DFT results

We ran r2SCAN on HSE06 geometries on a titanium-on-gallium substitution in zinc blende GaAs (charge -1, spin 1, about Td symmetry, nucleus: As with 3 Ga at 2.42 to 2.43 Å and 1 Ti at 2.54 Å, 2.54 Å from the atom with the most spin, mean of 4 alike) (remark: the isotropic part lacks core polarization; in a test radical the isotropic part was over 25% off the all-electron value) and found that its isotropic ⁷⁵As hyperfine coupling a is -41.5 MHz and its axial ⁷⁵As hyperfine coupling b (A∥ = a + 2b) is -2.25 MHz.